compound; symmetry; case; functional; remark; result; expt.
SrZrFe4Ge4; C2/m; no spin; DFT-LDA; -; N(E) within ~0.2 eV of EF 1.234 states/eV per atom; -
BaCd3O4; Cmmm; on the lattice of BaSr3O4; DFT (PBEsol); -; N(E) within ~0.2 eV of EF 0.258 states/eV per atom; -
Ni2Se; Cmcm, #63; uniaxial [001] strain of +2%, laterally clamped; r2SCAN meta-GGA; -; N(E) within ~0.2 eV of EF 1.049 states/eV per atom; -
Mn2Ge; P63/mmc, #194; -; PBEsol+SOC; -; "N(E) within ~0.2 eV of EF 0.947 states/eV per atom; maximum local spin moment 2.204 Bohr magnetons; magnitude of the largest atomic orbital magnetic moment 0.044 Bohr magnetons"; -
EuGe2-type barium disilicide; -; -0.8% [11-20] uniaxial strain; vdW-DF-C09; -; "N(E) within ~0.2 eV of EF 0.325 states/eV per atom; average vF 5.853 10⁵ m/s; ΔE vs. the undeformed cell 0.386 meV atom⁻¹; applied uniaxial stress (σ > 0 for tension) -0.692 GPa"; -
PuSbTe; P4/nmm, #129; -; LDA (VWN); -; "N(E) within ~0.2 eV of EF 2.305 states/eV per atom; spin polarization near EF 89.13 %; maximum local spin moment 4.865 Bohr magnetons"; -
Zr3NbIn2C2; P3m1, #156; -; WC; -; N(E) within ~0.2 eV of EF 0.361 states/eV per atom; -
BaCrSe3; Pm-3m, #221; -; r2SCAN-L; not the ground state; "N(E) within ~0.2 eV of EF 0.787 states/eV per atom; spin polarization near EF 43.47 %; maximum local spin moment 2.855 Bohr magnetons"; -
ZrRuSi; P-62m, #189; +4.5% [11-20] uniaxial strain; DFT-LDA; -; N(E) within ~0.2 eV of EF 0.530 states/eV per atom; -
In3Al2N3As2; Cm, #8; -; AM05; -; N(E) within ~0.2 eV of EF 0.069 states/eV per atom; -
Pt2Pd3Ni3; Pmmm, #47; -; GAM; -; "N(E) within ~0.2 eV of EF 1.623 states/eV per atom; spin polarization near EF -77.06 %; maximum local spin moment 0.949 Bohr magnetons"; -
CsCl-type TiRu; -; -0.75% [111] uniaxial strain; DFT-LDA; -; "N(E) within ~0.2 eV of EF 0.262 states/eV per atom; average vF 7.153 10⁵ m/s; ΔE vs. the undeformed cell 0.652 meV atom⁻¹; applied uniaxial stress (σ > 0 for tension) -1.878 GPa"; -
HfTa; Pm-3m; -2.25% biaxial strain in the (001) plane; r2SCAN-L; -; "N(E) within ~0.2 eV of EF 1.870 states/eV per atom; average vF 4.069 10⁵ m/s; average in-plane stress (tensile positive) -1.011 GPa"; -
CoPt; P-3m1, #164; -; MS0; -; "N(E) within ~0.2 eV of EF 0.619 states/eV per atom; average vF 5.342 10⁵ m/s; spin polarization near EF -43.13 %; maximum local spin moment 2.069 Bohr magnetons"; CoPt (CuAuI type, P4/mmm): ordered moment 1.6 μB (for Co, ordered)
SrAuSn2; Cmcm; +2% uniaxial strain along [100], other dimensions held; vdW-DF-cx; -; N(E) within ~0.2 eV of EF 0.357 states/eV per atom; -
inverse Heusler Mn2CoSi; -; -; DFT-LDA; -; "N(E) within ~0.2 eV of EF 0.809 states/eV per atom; average vF 1.362 10⁵ m/s; spin polarization near EF 93.86 %; maximum local spin moment 2.459 Bohr magnetons"; -
GaAl3N3Sb; Cm; -; r2SCAN meta-GGA; -; N(E) within ~0.2 eV of EF 0.268 states/eV per atom; -
TiW2NiSi4; Pm, #6; -1.2% [010] uniaxial strain; HSE06 hybrid DFT; -; N(E) within ~0.2 eV of EF 0.483 states/eV per atom; -
Mn3As; Pm-3n; -; DFT-LDA; -; "N(E) within ~0.2 eV of EF 1.525 states/eV per atom; spin polarization near EF 43.45 %; maximum local spin moment 0.945 Bohr magnetons"; -
W2AuAl; I4/mmm, #139; -; LAK; -; "N(E) within ~0.2 eV of EF 0.507 states/eV per atom; average vF 5.133 10⁵ m/s"; -
VCr2AlB4; Pmmm, #47; -; AM05; -; N(E) within ~0.2 eV of EF 0.376 states/eV per atom; -
Sc3Au5; P4/mmm, #123; -; r2SCAN meta-GGA; -; N(E) within ~0.2 eV of EF 0.479 states/eV per atom; -
Ba4Mg3Zn; P4/mmm, #123; (001)-plane biaxial strain: -1.2%; r2SCAN+SOC; -; "N(E) within ~0.2 eV of EF 0.811 states/eV per atom; ΔE vs. the undeformed cell 0.758 meV atom⁻¹; average in-plane stress (tensile positive) -0.283 GPa"; -
CuSnZn2O4; Imm2; at 4 GPa; DFT-LDA; -; N(E) within ~0.2 eV of EF 0.385 states/eV per atom; -